Simulation summary

Q: What does hybrid DFT (HSE06) give for a near-interface C dangling bond with three Si back-bonds at SiO2 on both polar faces of 4H-SiC, in model 3 (0.8 Å into the 4H-SiC from interface 2, the C face, (000-1), of 4H-SiC against SiO2, total charge +1, reaction: C-H + H on an anion → bare C + H2) (remark: one path at one site in one model; an end point may not be fully relaxed; this method missed its lab check)?
A: The forward activation energy is 2.51 eV, the back-reaction barrier, Eb,rev is 0.20 eV and the energy difference between final and initial states, E_f − Ei is 2.30 eV.